DFT results

We ran PBE on the (11-20) surface of TiNbN2 (P3m1) (6.4 Å film) and found that its density of states within about 0.2 eV of the Fermi level is 0.592 states/eV per atom.

When a (001) film of Fe2Co (about 12 Å thick ({110} on the underlying cubic axes)) is calculated with PBEsol, the density of states within about 0.2 eV of the Fermi level is 0.772 states/eV per atom, the spin polarisation near the Fermi level is -56.19 % and the largest spin moment on one atom is 2.765 μB.

When orthorhombic TiRuO4 (010) (Cmmm) (13.2 Å film) is calculated with r2SCAN+rVV10, the density of states within about 0.2 eV of the Fermi level is 0.323 states/eV per atom, the spin polarisation near the Fermi level is -86.81 % and the largest spin moment on one atom is 1.115 μB.

When TaWMo (P3m1) is calculated with PBEsol, the density of states within about 0.2 eV of the Fermi level is 0.476 states/eV per atom and the mean Fermi velocity is 7.187 10⁵ m/s.

When the (110) surface of B2 RuAl (Pm-3m) (12.5 Å film) is calculated with r2SCAN, the density of states within about 0.2 eV of the Fermi level is 0.837 states/eV per atom.

When the (010) surface of InSn (C2/m) (5.1 Å film) is calculated with PBE (remark: doubtful), the density of states within about 0.2 eV of the Fermi level is 0.449 states/eV per atom.

We ran PW91 on zinc-blende CoN (110) (9.0 Å film) and found that its density of states within about 0.2 eV of the Fermi level is 0.628 states/eV per atom.

We ran LDA on a film, in (100) orientation, of NiGe (about 8 Å thick) and found that its density of states within about 0.2 eV of the Fermi level is 0.559 states/eV per atom.

When orthorhombic TiGeSi (F222) is calculated with LDA, the density of states within about 0.2 eV of the Fermi level is 0.373 states/eV per atom.

We ran PBE on the (11-20) surface of TiHfCN (R3m) (6.3 Å film) (remark: doubtful) and found that its density of states within about 0.2 eV of the Fermi level is 0.400 states/eV per atom.

We ran PBE on orthorhombic Nb2MnSi6 (001) (C222) (19.6 Å film) and found that its density of states within about 0.2 eV of the Fermi level is 0.424 states/eV per atom, its spin polarisation near the Fermi level is -13.92 % and its largest spin moment on one atom is 0.999 μB.

When trigonal NiCo2Si6 (11-20) (P-3m1) (7.5 Å film) is calculated with PBEsol, the density of states within about 0.2 eV of the Fermi level is 0.543 states/eV per atom.